First-principles data

- ThAl₄C₄ (space group I4/m), neutral Th-on-Al antisite defect, 27 atoms per supercell, pure elements as reference: r²SCAN E_form 2.54 eV
- Zn₂GaAl₃O₈ (space group R-3m), neutral Zn monovacancy, 28 atoms per supercell, pure elements as reference: r2SCAN+rVV10 (remark: doubtful: it includes the strain energy of another functional's geometry) E_form 7.07 eV
- BST50 (space group Pm), neutral Ti monovacancy, 30 atoms per supercell, pure elements as reference: PBEsol E_form 15.02 eV
- rutile NiF2 (space group P42/mnm), neutral Ni vacancy, 24-atom cell, Ni-rich: PBEsol (remark: doubtful) E_form 2.42 eV